Computed values

- α-cristobalite SiO2(101) with a single-silanol density of 4.9 nm⁻², band of the O-H stretch of OH bonded to Hf (the highest in wavenumber of 3 such; one mode per cell) at the reacting site after the step O-Hf(C5H5)(OH)2* + H2O → O-Hf(OH)3* + CpH (earlier: HfCp(NMe2)3 binds at O-H and loses NMe2 as HNMe2, then H2O replaces the grafted group's NMe2 with OH, releasing HNMe2 (twice)), in-plane cell area of 1.6 nm²: r²SCAN+rVV10 (remark: not checked against measurements; the product may have lower forms) per-cell infrared absorption intensity for light polarized normal to the surface 46 km/mol